Calculated properties

We ran DFT (PBE) on NaBiTi2O6 (BNT) (space group #12) and found that its atomic volume is 16 Å³/atom.

When YInN2 (space group P4/mmm) is calculated with DFT (PBE), the atomic volume is 14 Å³/atom.

When NiRhAs2Se6 (space group #5) is calculated with DFT-LDA, the atomic volume is 21 Å³/atom.

We ran DFT (PBEsol) on ordered Ge0.125Si0.875 (space group #25) and found that its atomic volume is 20 Å³/atom.